r2SCAN meta-GGA gives Fe7NiN2 (space group P4mm) a magnetic moment per atom of 2.0 μB per atom.

r2SCAN meta-GGA gives CoFe2V3O8 (space group R-3m) a largest site-resolved magnetic moment of 3.52 μB, a μ_0M of 0.32 T, a magnitude of the spin polarisation of the Fermi-level density of states of 100 % and an energy change from FM to the most stable non-FM ordering of -205 meV per magnetic atom.

r2SCAN+U gives AlCrO3 (space group R3c) a density ρ of 4.62 g/cc and an energy above the convex hull of competing phases of 17 meV atom⁻¹.

r2SCAN+rVV10 gives Mn4Fe3S8 (space group I-4m2) a formation energy from the elements of -0.8 eV/atom.